First-principles data

HSE06 hybrid DFT predicts that interstitial H near the interface of nitrided SiO2 on 4H-SiC(11-20) (5.3 Å into the 4H-SiC from interface 2, bonded to 1 C + 1 Si at charge +1, bonded to 4 Si at charge -1) (remark: one site in one model; shallow levels aren't counted; its depth differs with its charge) has a stable charge with the Fermi level at the VBM of 4H-SiC of 1 e and a stable charge with the Fermi level at the CBM of 4H-SiC of -1 e.